| Crystal | Case | Method | Remark | ⁶⁷Zn quadrupole coupling constant (C_Q) [MHz] | Electric field gradient asymmetry parameter |
|---|---|---|---|---|---|
| InGaZnO4 in the amorphous state | Zn atom (bonded to 5 O; 3.89 Å from the defect) at an O vacancy holding one H (charge +1; as H on metal; the missing O was bonded to 1 In, 1 Ga and 2 Zn; nearest metals Zn at 2.1 Å, Ga at 2.1 Å, In at 2.1 Å, Zn at 2.3 Å and Zn at 3.3 Å) | DFT-r2SCAN | such values missed their lab check; a learned potential made the glass | -16.8 | 0.88 |